Relaxed structures from a DFT study of interstitial O near the interface of Al2O3 on GaN(0001)

They can include metastable forms and reference structures, such as a clean host or a free molecule. Learned potentials proposed many of the starting structures, and made any amorphous part.

A periodic cell (Al104Ga150H8N150O159, charge +1, net moment 1 μB), relaxed in HSE06:
571
Lattice="11.037 11.47 0 -11.92 11.47 0 -0.3313 -0.3754 23.6772" pbc="T T T"
N -3.619 5.496 0.047
N 0.791 10.087 0.034
N -4.058 16.954 0.036
N 0.347 21.554 0.04
N 2.519 3.999 0.081
N -0.528 4.784 0.128
N -3.182 13.919 0.11
N 8.299 13.928 0.119
N 2.087 15.473 0.064
N -0.965 16.246 0.115
N 0.33 1.686 0.201
N 4.743 6.257 0.155
N 1.677 7.057 0.248
N 6.961 8.55 0.169
N -4.518 8.553 0.153
N -7.578 9.361 0.183
N 3.902 9.364 0.192
N -5.387 11.638 0.231
N 6.095 11.639 0.248
N -0.103 13.154 0.19
N 4.308 17.734 0.177
N -1.434 7.831 0.288
N -2.323 10.887 0.274
N 9.153 10.891 0.279
N 1.243 18.527 0.252
N -1.874 19.294 0.291
Ga -8.936 10.622 0.739
Ga 2.535 10.634 0.729
Ga -6.768 12.946 0.667
Ga 4.713 12.959 0.668
Ga -9.767 13.659 0.702
Ga 1.717 13.668 0.693
Ga -4.571 15.194 0.663
Ga 6.912 15.208 0.678
Ga -7.615 15.931 0.741
Ga 3.868 15.937 0.747
Ga -5.37 18.197 0.741
Ga -1.007 3.009 0.777
Ga 1.219 5.238 0.801
Ga -1.905 6.004 0.802
Ga -4.923 6.75 0.773
Ga 3.473 7.562 0.797
Ga 0.338 8.355 0.828
Ga -5.815 9.823 0.822
Ga 5.661 9.827 0.821
Ga -0.516 11.336 0.792
Ga -3.625 12.192 0.842
Ga 7.861 12.204 0.848
Ga -1.445 14.472 0.762
Ga 0.786 16.706 0.788
Ga -2.34 17.462 0.787
Ga 3.04 19.041 0.816
Ga -0.095 19.821 0.826
Ga -0.955 22.805 0.796
Ga -2.796 9.082 0.877
Ga 8.701 9.087 0.861
N 2.106 2.199 2.675
N -0.984 2.968 2.732
N 4.301 4.487 2.71
N 1.221 5.258 2.745
N -4.947 6.783 2.733
N 3.426 7.548 2.738
N -8.943 10.62 2.706
N 2.525 10.629 2.695
N -0.532 11.373 2.734
N -6.742 12.91 2.661
N 4.737 12.911 2.662
N 1.671 13.67 2.67
N -1.419 14.437 2.714
N -4.528 15.186 2.667
N 6.952 15.192 2.685
N 3.865 15.956 2.715
N 0.789 16.728 2.734
N -2.305 17.476 2.741
N -5.393 18.226 2.716
N -0.973 22.84 2.745
N -1.87 6.012 2.754
N 0.35 8.327 2.765
N -2.759 9.087 2.801
N 8.741 9.088 2.799
N 5.646 9.838 2.791
N -5.834 9.852 2.76
N -3.638 12.155 2.769
N 7.847 12.158 2.778
N 2.998 19.031 2.754
N -0.081 19.796 2.763
Ga 4.75 6.265 3.342
Ga 6.983 8.528 3.253
Ga 3.823 9.345 3.324
Ga 6.066 11.675 3.343
Ga -8.493 12.403 3.339
Ga 2.986 12.407 3.344
Ga -6.285 14.68 3.324
Ga 5.195 14.684 3.338
Ga -4.068 16.944 3.338
Ga 0.35 1.696 3.36
Ga 2.542 3.972 3.357
Ga -0.544 4.746 3.389
Ga -3.641 5.495 3.363
Ga 1.66 7.037 3.391
Ga -1.427 7.8 3.387
Ga -4.525 8.566 3.4
Ga -7.612 9.356 3.368
Ga 0.78 10.11 3.394
Ga -2.307 10.879 3.389
Ga 9.178 10.889 3.396
Ga -5.418 11.652 3.36
Ga -0.088 13.163 3.352
Ga -3.193 13.943 3.357
Ga 8.28 13.952 3.384
Ga 2.108 15.443 3.357
Ga -0.971 16.209 3.375
Ga 4.323 17.74 3.354
Ga 1.239 18.506 3.384
Ga -1.843 19.255 3.369
Ga 0.354 21.579 3.399
O 7.049 8.5 5.219
N 0.34 1.688 5.32
N 2.537 3.986 5.318
N -0.544 4.739 5.344
N -3.634 5.504 5.317
N 4.764 6.309 5.306
N 1.658 7.037 5.343
N -1.424 7.799 5.339
N -4.518 8.584 5.343
N 3.817 9.344 5.279
N -7.617 9.356 5.319
N 0.765 10.099 5.336
N -2.306 10.874 5.335
N 6.068 11.624 5.298
N -5.411 11.653 5.31
N -8.504 12.407 5.299
N 2.984 12.4 5.311
N -0.093 13.156 5.312
N -3.177 13.931 5.313
N 8.284 13.913 5.349
N -6.28 14.699 5.288
N 5.2 14.674 5.304
N 2.102 15.446 5.318
N -0.968 16.208 5.329
N -4.054 16.973 5.294
N 4.321 17.752 5.308
N 1.233 18.502 5.332
N -1.839 19.255 5.322
N 0.335 21.572 5.346
N 9.164 10.87 5.355
Ga 5.601 9.816 5.711
Ga 4.308 4.496 5.926
Ga -4.948 6.791 5.949
Ga -8.037 7.564 5.947
Ga -6.742 12.917 5.943
Ga -4.51 15.183 5.941
Ga 3.876 15.965 5.926
Ga -0.083 -0.081 6.001
Ga 2.1 2.201 5.976
Ga -0.979 2.954 5.985
Ga 1.214 5.255 5.988
Ga -1.875 6.017 5.969
Ga 3.416 7.568 5.96
Ga 0.331 8.317 5.987
Ga -2.741 9.087 5.971
Ga -5.848 9.868 5.953
Ga -8.935 10.63 5.972
Ga 2.507 10.639 5.977
Ga -0.549 11.383 5.984
Ga -3.639 12.144 5.952
Ga 7.817 12.13 6.003
Ga 4.74 12.904 5.977
Ga 1.659 13.67 5.977
Ga -1.41 14.424 5.969
Ga 6.958 15.2 5.965
Ga 0.791 16.723 5.983
Ga -2.29 17.472 5.963
Ga -5.39 18.17 5.955
Ga -0.066 19.78 5.984
Ga -3.059 20.563 5.988
N 6.053 9.497 7.481
N 2.092 2.21 7.935
N -0.962 2.95 7.946
N -4.072 3.742 7.918
N 4.313 4.535 7.867
N -1.876 6.016 7.92
N -4.933 6.816 7.894
N -8.037 7.584 7.894
N 3.412 7.6 7.908
N 0.328 8.312 7.943
N -2.723 9.089 7.921
N -5.851 9.887 7.898
N -8.948 10.64 7.919
N 2.392 10.678 7.919
N -0.573 11.389 7.936
N -3.645 12.138 7.902
N -6.757 12.931 7.888
N 4.712 12.98 7.928
N 1.642 13.683 7.938
N -1.408 14.421 7.927
N -4.503 15.183 7.887
N 3.864 16.009 7.871
N -2.29 17.475 7.91
N -5.331 18.211 7.873
N -0.039 19.776 7.934
N -3.002 20.526 7.909
N -0.076 -0.089 7.955
N 1.21 5.26 7.958
N 7.823 12.13 7.964
N 0.782 16.734 7.953
N 5.279 10.211 8.297
Ga 2.57 3.986 8.545
Ga -6.703 6.319 8.491
Ga 4.775 6.327 8.491
Ga 7.216 8.46 8.52
Ga -4.508 8.621 8.514
Ga -7.616 9.376 8.535
Ga -5.421 11.679 8.543
Ga -3.181 13.907 8.535
Ga -6.29 14.71 8.498
Ga 5.173 14.756 8.528
Ga 2.129 15.458 8.541
Ga 0.351 1.674 8.641
Ga -2.735 2.466 8.556
Ga -0.579 4.748 8.585
Ga -3.639 5.534 8.567
Ga 1.652 7.049 8.581
Ga -1.431 7.784 8.588
Ga 3.608 9.392 8.621
Ga -10.681 10.086 8.616
Ga 0.693 10.099 8.622
Ga -2.32 10.881 8.577
Ga 9.201 10.878 8.6
Ga -8.504 12.41 8.584
Ga 2.96 12.415 8.596
Ga -0.11 13.139 8.616
Ga -0.997 16.202 8.577
Ga -4.038 16.936 8.561
Ga 1.271 18.519 8.579
Ga -1.757 19.215 8.599
Ga 6.067 11.879 8.764
N -6.694 6.342 10.412
N 4.784 6.332 10.407
N -4.493 8.679 10.445
N 7.001 8.668 10.408
N -6.29 14.731 10.422
N -2.738 2.471 10.489
N 2.597 3.984 10.504
N -3.673 5.54 10.53
N -1.42 7.756 10.542
N -7.628 9.394 10.473
N 3.78 9.37 10.536
N -2.274 10.893 10.525
N 9.211 10.885 10.538
N -5.433 11.729 10.485
N -8.528 12.407 10.539
N -3.18 13.931 10.47
N 5.172 14.743 10.46
N 2.161 15.459 10.5
N -1.037 16.214 10.549
N -4.095 16.997 10.514
N -1.837 19.216 10.541
N 0.343 1.639 10.639
N -0.607 4.75 10.557
N 1.684 7.03 10.561
N -10.677 10.021 10.578
N 0.77 10.026 10.586
N 2.95 12.399 10.556
N -0.114 13.108 10.603
N 1.268 18.503 10.562
N 6.043 11.808 10.694
Ga 1.217 5.219 11.011
Ga 5.603 9.934 11.003
Ga 0.784 16.693 11.01
Ga -4.095 3.729 11.061
Ga 4.377 4.561 11.064
Ga -4.967 6.889 11.084
Ga 6.519 6.866 11.057
Ga -7.981 7.61 11.088
Ga 3.473 7.571 11.114
Ga -2.71 9.119 11.096
Ga -5.849 9.939 11.056
Ga -1.448 14.404 11.144
Ga -4.53 15.185 11.054
Ga 3.929 16.061 11.083
Ga -3.136 20.575 11.102
Ga 2.122 2.223 11.217
Ga -1.003 2.939 11.156
Ga -8.942 10.624 11.213
Ga 2.495 10.626 11.248
Ga -3.648 12.151 11.169
Ga 7.878 12.174 11.245
Ga -6.77 12.991 11.153
Ga 1.656 13.695 11.167
Ga -1.951 6.027 11.279
Ga 0.325 8.239 11.26
Ga -11.986 11.268 11.31
Ga -0.53 11.286 11.305
Ga 4.644 13.053 11.265
Ga -2.375 17.484 11.281
Ga -0.091 19.708 11.262
H -3.605 12.122 12.708
O 1.092 5.049 12.841
O -4.876 7.435 12.838
O 6.609 7.362 12.816
O 5.327 9.922 12.848
H 8.097 12.165 12.764
O 0.659 16.491 12.838
O 3.884 7.448 12.9
O -7.572 7.559 12.884
O -2.377 8.993 12.925
O -6.141 10.049 12.868
O -7.088 13.352 12.939
O -4.602 14.833 12.873
O 6.853 14.818 12.88
O -7.165 16.21 12.911
O 4.366 16.323 12.913
O -2.842 20.415 12.92
O 4.177 13.575 13.016
O 1.38 13.895 12.995
O 1.841 2.489 13.056
O -1.09 3.021 13.088
O -2.446 6.157 13.137
O -8.93 10.842 13.096
O -0.226 10.751 13.102
O 2.577 10.841 13.12
O -1.513 14.479 13.079
O -2.865 17.592 13.138
O -0.686 22.159 13.1
O 0.238 7.876 13.173
O -0.215 19.308 13.154
Al -3.315 7.708 13.67
Al -6.321 14.748 13.74
Al -3.765 19.123 13.67
Al 0.499 3.611 13.798
Al 5.311 8.319 13.792
Al -6.165 8.446 13.807
Al 5.164 14.866 13.782
Al 0.11 15.028 13.78
Al -2.762 2.901 13.898
Al 4.018 6.016 13.939
Al 0.833 6.392 13.949
Al 4.19 10.795 13.944
Al -7.31 10.965 13.929
Al -3.184 14.383 13.882
Al 3.619 17.597 13.914
Al 0.409 17.845 13.936
Al -0.884 9.251 14.073
Al -1.348 20.656 14.079
Al -10.35 11.092 14.328
Al 1.149 11.193 14.329
Al 2.538 13.872 14.377
Al -9.115 13.87 14.563
O 2.013 17.689 14.733
O -0.296 5.242 14.829
O 2.417 6.191 14.783
O 6.963 8.595 14.841
O -3.26 12.819 14.76
O 8.214 12.809 14.778
Al -2.151 5.754 14.918
O -4.486 8.657 14.855
O 5.089 11.93 14.949
O -0.705 16.731 14.856
Al -2.554 17.206 14.925
O 5.104 6.809 15.048
O 4.274 9.359 14.983
O -7.199 9.483 14.966
O -6.375 11.971 15.031
O -7.821 15.064 15
O 3.707 15.145 15.005
O -6.39 6.923 15.071
O -1.83 7.641 15.108
O -2.298 19.096 15.105
O 0.425 0.751 15.191
O -2.515 4.036 15.178
O 0.727 9.668 15.239
O 9.427 10.238 15.201
O -2.006 10.29 15.232
O -8.865 12.213 15.22
O -0.007 12.287 15.197
O 2.612 12.251 15.214
O -5.279 14.463 15.23
O 6.217 14.452 15.229
O -2.953 15.502 15.174
O 0.246 21.034 15.235
O 1.009 14.616 15.292
O 1.32 3.137 15.375
Al -1.752 12.025 15.389
Al 9.703 11.955 15.376
Al 6.569 12.635 15.572
Al -4.885 12.663 15.6
O -3.962 5.957 15.663
O -4.369 17.424 15.687
Al 7.947 9.631 15.92
Al -3.483 9.663 15.943
Al 6.493 7.31 16.127
Al -4.958 7.359 16.126
Al -4.023 4.233 16.298
Al -4.457 15.705 16.284
Al 2.398 6.477 16.533
O 7.239 11.081 16.534
Al -7.406 12.322 16.509
Al 4.042 12.315 16.469
Al 2.044 18.012 16.468
Al 0.611 1.948 16.647
Al -0.183 5.038 16.631
O -4.21 11.107 16.558
Al 0.254 13.534 16.61
Al 4.057 9.137 16.673
Al -7.367 9.202 16.652
Al -7.569 15.431 16.732
Al 3.882 15.45 16.735
Al -0.532 16.657 16.65
O -8.814 8.24 16.83
O -1.558 13.051 16.808
O 0.328 18.18 16.794
O -1.151 1.416 16.85
O 0.736 6.444 16.941
O 2.558 8.212 16.851
Al 0.983 9.146 16.894
Al 0.503 20.384 16.869
O -1.762 5.825 16.956
Al -1.846 7.611 17.026
O -2.151 17.317 16.976
Al -2.35 19.09 17.031
O -3.486 8.297 17.082
O 7.932 8.286 17.086
O -5.754 12.925 17.219
O 5.689 12.884 17.172
O -8.104 13.838 17.285
O 3.382 13.849 17.286
O 3.238 5.212 17.427
O 5.305 8.024 17.35
O -6.119 8.096 17.36
O -0.694 8.903 17.437
O 3.966 10.748 17.436
O -5.997 15.993 17.378
O 5.468 15.999 17.374
O 2.754 16.707 17.41
O -1.205 20.371 17.442
O -0.05 3.529 17.516
O -7.479 10.776 17.48
O -0.268 15.152 17.489
O -2.979 3.819 17.774
O -3.409 15.313 17.768
Al -1.915 2.459 18.019
Al -2.41 13.925 18.032
Al -4.781 11.824 18.076
Al 6.698 11.828 18.053
O -10.405 12.855 18.124
O 1.071 12.911 18.14
O -9.961 9.795 18.453
O 1.561 9.88 18.48
Al -2.421 5.359 18.698
O -3.421 12.637 18.748
O 8.044 12.649 18.737
Al -2.855 16.834 18.708
O -1.775 7.22 18.994
Al -8.656 13.777 18.962
Al 2.873 13.801 18.974
O -2.252 18.677 19.023
Al -6.41 7.693 19.063
Al 5.063 7.674 19.071
Al -1.196 9.318 19.114
Al -1.652 20.792 19.119
O 5.897 10.794 19.235
Al -10.39 11.409 19.181
Al 1.095 11.476 19.206
Al -6.037 16.103 19.205
Al 5.448 16.117 19.198
O 2.113 3.673 19.349
Al 4.081 10.655 19.342
O -5.564 10.792 19.264
O -0.626 11.041 19.296
O -1.081 22.5 19.31
Al 0.29 3.467 19.394
Al 2.922 5.311 19.379
O -6.836 6.023 19.407
O 4.642 6.011 19.446
O -7.739 8.818 19.444
O 3.74 8.816 19.416
O -2.783 10.123 19.377
O 8.676 10.124 19.391
Al -7.382 10.653 19.373
Al -0.106 14.952 19.35
O 1.727 15.158 19.397
Al 2.481 16.813 19.379
O 1.2 18.116 19.437
O -0.937 2.198 19.511
O -0.778 4.96 19.452
O 1.678 6.647 19.471
O -1.362 13.699 19.462
O -1.213 16.431 19.456
Al 1.939 8.453 19.648
O -8.54 12.058 19.6
O 2.957 12.079 19.597
O -3.945 5.207 19.709
Al -2.047 11.987 19.681
Al 9.405 11.976 19.679
O -7.134 14.744 19.674
O 4.384 14.744 19.679
O -4.39 16.665 19.712
Al 1.486 19.917 19.653
Al -0.194 6.666 19.806
Al -0.665 18.141 19.837
O -4.987 8.099 19.949
O 6.483 8.105 19.947
Al -4.356 9.683 19.872
Al 7.098 9.697 19.876
O 0.115 8.509 20.074
O -0.353 19.97 20.098
O -10.344 11.164 21.129
O 1.138 11.199 21.135
O 0.526 3.622 21.317
O 3.036 5.123 21.304
O -7.507 10.622 21.331
O 3.975 10.622 21.32
O -5.193 13.567 21.346
O 0.094 15.087 21.3
O 2.6 16.633 21.308
O -2.593 12.11 21.408
O 8.868 12.103 21.415
O 6.292 13.565 21.362
O -9.451 8.635 21.473
O 2.036 8.659 21.47
Al -6.694 14.407 21.547
O -6.12 16.236 21.534
O 5.361 16.251 21.539
O -2.52 3.862 21.593
O -0.697 6.32 21.553
O -4.231 9.755 21.641
O 7.224 9.76 21.648
O -8.529 13.745 21.551
O 2.975 13.757 21.553
Al 4.801 14.418 21.554
O -2.962 15.32 21.584
Al -4.323 16.591 21.644
O -1.152 17.78 21.568
Al -3.88 5.132 21.653
O -3.459 6.92 21.732
O -1.444 9.263 21.742
Al -8.772 11.916 21.67
Al 2.726 11.931 21.669
O -3.915 18.386 21.737
O -6.65 7.643 21.752
O 4.822 7.644 21.753
Al 0.476 9.599 21.761
Al 1.798 15.119 21.837
O -1.906 20.727 21.759
Al 0.025 21.052 21.767
Al 2.225 3.633 21.866
Al -0.876 4.524 21.919
Al -4.849 8.069 21.893
Al 6.622 8.068 21.89
Al -3.582 13.603 21.903
Al 7.904 13.61 21.908
Al -1.313 15.976 21.903
Al 4.471 5.89 21.963
Al -7.824 8.999 22.001
Al 3.659 9.009 22.007
Al 4.036 17.37 21.994
Al -1.85 7.526 22.138
Al -2.708 10.479 22.131
Al 8.756 10.478 22.132
Al -2.304 18.991 22.141
H -0.454 12.76 22.849
H -0.027 1.293 22.86
H 1.331 6.703 22.907
H -5.686 11.229 22.89
H 5.8 11.228 22.906
H 0.914 18.181 22.911
N 2.652 11.983 23.647
N -8.837 11.977 23.652
N -6.668 14.328 23.651
N 4.82 14.336 23.66
